compound	symmetry	system	lab value	method	remark	result
ordered In0.2Ga0.8As0.4Sb0.6	Imm2, #44	+1% biaxial strain in the (001) plane	-	MACE-MPA-0+D3(BJ) (machine-learned potential)	without LO-TO splitting	top optical phonon 236 cm-1
InBiO4	P2/c, #13	+3% biaxial strain in the (001) plane, other dimensions held	-	PET-OMAD-S (machine-learned potential)	without LO-TO splitting	top optical phonon 584 cm-1
Hf2GaN	P6_3/mmc, #194	+1.5% uniaxial strain along [1-100]	-	hybrid DFT (HSE06)	-	energy relative to the unstrained cell 2.765 meV/atom; uniaxial stress, positive in tension 3.842 GPa
CaCdSn2O6	Imm2	on the lattice of CaMgSn2O6	-	r2SCAN+D3(BJ)	-	calculated smallest direct gap 2.791 eV
AsSCl	P3m1	on the lattice of SbSCl	-	rev-vdW-DF2	without LO-TO splitting	top optical phonon 273 cm-1
Ti3N4	C2/m, #12	-	-	DFT-PBEsol	-	lowest optical phonon at the zone centre (negative if imaginary) 144.1 cm⁻¹
Zr2VAl3	R-3m	+2.4% uniaxial strain along [0001]	-	hybrid DFT (HSE06)	-	density of states within about 0.2 eV of the Fermi level 0.435 states/eV per atom; spin polarisation near the Fermi level 12.37 %; largest spin moment on one atom 2.077 μB; energy relative to the unstrained cell 6.715 meV/atom; uniaxial stress, positive in tension 4.835 GPa
Sc2O3	P63/mmc	-	Sc2O3 (Ia-3): band gap = 6.0 eV (approximate)	DD-PBE0	-	calculated smallest direct gap 5.505 eV